First-principles data

crystal & case & method & remark & result \\
\hline
N vacancy with added OH near the interface of Si3N4 on the polar faces of GaN & 1.4 Å into the GaN from interface 1, the Ga face, (0001), of GaN against Si3N4 & HSE06 & one site in one model; the passivant doesn't stay bonded at the defect; includes a wider rearrangement of the stack; not checked against measurements & E$_{B}$ vs. free OH radical, positive if bound, constant charge +2 5.67 eV; E$_{B}$ vs. free OH radical, positive if bound, constant charge +1 3.07 eV; energy released on binding a free OH radical, E$_{F}$ at the VBM of GaN 5.14 eV; energy released on binding a free OH radical, Fermi level at the middle of the GaN band gap 4.43 eV \\
Si dangling bond (backed by one Ge, one O and one Si) with added OH near the interface of HfO2/SiO2 on Si0.5Ge0.5(001) strained to Si & 0.4 Å into the Si0.5Ge0.5 from interface 4, the lower (001) face of Si0.5Ge0.5 against SiO2 & HSE06 & one site in one model; the site was built around H, so may be tight; a lower structure may be missing; not checked against measurements & E$_{B}$ vs. free OH radical, positive if bound, constant charge 0 5.17 eV; energy released on binding a free OH radical, E$_{F}$ at the VBM of Si$_{0.5}$Ge$_{0.5}$ 5.17 eV; energy released on binding a free OH radical, Fermi level at the middle of the Si$_{0.5}$Ge$_{0.5}$ band gap 5.17 eV; ΔE$_{b}$ (positive if bound) relative to a free OH radical for E$_{F}$ = E$_{CBM}$(Si$_{0.5}$Ge$_{0.5}$) 4.94 eV \\